crystal & symmetry & theory & result \\
\hline
Pt₃Ni₃Zr₂ & No. 47 & r²SCAN & Drude plasma energy ħΩ_p 2.22 eV; RMS Fermi velocity 3.17 ×10⁵ m/s; bulk resistivity × electron mean free path 49.1 ×10⁻¹⁶ Ω m²; minimum unscreened plasma frequency 1.83 eV; maximum Drude plasma frequency 2.39 eV; figure of merit ρλ along the optimal transport axis 38.5 ×10⁻¹⁶ Ω m² \\
Cu₆PtRh & No. 123 & r²SCAN & nearest-neighbour Cu–Cu distance 2.58 angstrom; nearest-neighbour Rh–Cu distance 2.58 angstrom; nearest-neighbour Pt–Cu distance 2.59 angstrom \\